First-principles data

[PET-OMAD-S (machine-learned potential)] AlGa6N2As5 [#8], ε_[010] = -2.4%, uniaxial: energy difference ΔE with respect to the unstrained lattice = 3.991 meV per atom, tension-positive uniaxial stress = -2.928 GPa
[MACE-MPA-0 (machine-learned potential)] CaCsSbCl6 [#149], (0001) plane strained biaxially by +0.5%: energy difference ΔE with respect to the unstrained lattice = 0.155 meV per atom, mean in-plane stress σ_∥ (positive = tensile) = 0.127 GPa
[r2SCAN+D3(BJ)] Ga4Al4Se7S [P3m1], +4.5% biaxial strain in the (0001) plane: volume per atom = 25.8 Å³ per atom
[rev-vdW-DF2] MoZrSe4 [#10]: D(E) averaged from about 0.2 eV below to about 0.2 eV above E_F = 0.624 states/eV per atom
[optPBE-vdW] Pd5RhCo10 [C222] (remark: doubtful: it includes the strain energy of another functional's geometry): formation energy = 0.10 eV per atom
[r2SCAN] cubic antiperovskite SnBa3O, (001) plane strained biaxially by -1.5%: energy difference ΔE with respect to the unstrained lattice = 4.008 meV per atom, mean in-plane stress σ_∥ (positive = tensile) = -1.363 GPa
[PET-MAD-S 1.6 (machine-learned potential)] Hf5TaAg2 [P-4m2], +2.4% uniaxial strain along [001]: energy difference ΔE with respect to the unstrained lattice = 6.909 meV per atom, tension-positive uniaxial stress = 4.634 GPa
[PBEsol] MnPd4 [P-1], -0.5% uniaxial strain along [010]: calculated band gap = 0.00 eV
[HSE12s] Hf3VS7Se [#156]: calculated band gap = 0.31 eV
[PBEsol] La2FeScSe6 [Fm-3m], at 2 GPa: length of lattice vector a = 9.621 Å, theoretical density = 6.357 g cm⁻³, average nearest-neighbor distance ⟨d_NN⟩ = 2.541 Å, shortest center-to-vertex distance in the Fe coordination polyhedron = 2.298 Å, maximum distance from Fe to its first-shell neighbors = 2.298 Å, volume strain ε_V = -2.316 %
[PBEsol] PtDySb [#119], at 6 GPa: volume strain ε_V = -5.040 %
[PBEsol] SnCa4GeTe6 [#12]: formation energy = -1.13 eV per atom
[PET-OMat-S (machine-learned potential)] Sn4AuCo2 [#166], at 5 GPa: volume per atom = 19.0 Å³ per atom
[PET-MAD-S 1.6 (machine-learned potential)] PbSi2Ge3 [#22]: E − E(C2221 ordering) = 14.51 meV per atom
[SevenNet-l3i5 (machine-learned potential)] PbVO2H [P4/mmm] (remark: doubtful: it relaxed to a cell whose proportions differ from the given one's by over 8%): volume per atom = 12.5 Å³ per atom
[LDA] MgZrIrAl [F-43m]: m_h* (harmonic average over directions) = 0.613 mₑ, G_Hill = 69.76 GPa, VRH-averaged elastic modulus E = 182.7 GPa, elastic constant C11 = 205.5 GPa, elastic constant C12 = 136.6 GPa